MnZn2As2 (P-3m1) by r2SCAN+rVV10 => volume 18.4 Å³/atom